We ran SG4 on a (010) slab of Cu₅Zn₆ (Immm) (9.4 Å film) and found that its WF is 4.2 eV.
When As₄Cu₂Fe₂Sr₃ (P-3m1) is calculated with PBEsol, the density of electronic states g(E) within roughly 0.4 eV on either side of the Fermi level is 0.533 states/eV per atom, the degree of spin polarisation around EF is -38.61 % and the largest single-site spin moment (m_max) is 2.149 Bohr magnetons.
We ran HSE06 on a (100) slab of AgCoCu (C2/m) (11.9 Å film) (remark: doubtful: it includes the strain energy of another functional's geometry) and found that its surface energy γ is 1.0 J/m2.
When a Hg-on-Ag substitution in AgCNO (P2₁/m) (1 in 8) is calculated with HSE06+D3, the calculated widest gap in the density of states around EF is 2.279 eV, the calculated energy gap between occupied and unoccupied states is 1.266 eV, the net spin magnetisation per cell is 1 Bohr magnetons and the largest single-site spin moment (m_max) is 0.402 Bohr magnetons.
We ran PBEsol on AlMn₃ (Pm-3m) and found that its mean atomic volume is 12 Å³/atom.
We ran HSE06 on the (11-20) surface of Ti2GaC MAX phase (P63/mmc) (7.6 Å film) (remark: doubtful: it includes the strain energy of another functional's geometry) and found that its surface energy γ is 2.7 J/m2.
We ran PBEsol on a (11-20) slab of Ca₂CuNi (R3m) (6.1 Å film) and found that its WF is 3.4 eV.
When ordered Sn₀.₂₅Ge₀.₇₅ (P-6m2) is calculated with r²SCAN, the unit-cell parameter a is 4.175 Å and the c-axis length is 27.40 Å.
We ran r²SCAN on a Zn-on-In substitution (next to 3 In and 6 La) in Co₂In₄La₃ (P3) (1 in 12) and found that its substitutional energy is 0.3 eV.
We ran r²SCAN on the (010) surface of Al2PSb (Pmc21) (14.2 Å film) and found that its ionization potential is 4.8 eV.
We ran OFR2 on NaBaAgSnS4 (I-4) and found that its formation enthalpy is -1.1 eV/atom.
When an Au-on-Cu substitution in Cu₂Sr₂Zn (C2/m) (1 in 14) is calculated with AM05, the density of electronic states g(E) within roughly 0.4 eV on either side of the Fermi level is 0.541 states/eV per atom.